Q: What does r²SCAN give for interstitial H near the Al2O3/In-terminated InP(001) interface (4.4 Å into the amorphous Al2O3 from interface 1, the upper cation-terminated (001) face of InP against Al2O3, bonded to 1 O at charge +1, bonded to 2 Al at charge -1) (remark: one site in one model; its depth differs with its charge; the same calculation in HSE06 missed its lab check)?
A: The effective correlation energy U_eff at charge state 0 is -3.62 eV.

Q: What does HISS give for H interstitial close to the Si(110)/SiO2 interface (site in a-SiO2 at 4.4 Å from interface no. 1, bound to 1 O in the +1 state and to 1 Si in the -1 state) (remark: one site in one model; its rebonding leaves an atom further out short of a bond; its depth differs with its charge; the same calculation in HSE06 missed its lab check)?
A: The effective correlation energy U_eff at charge state 0 is -1.91 eV.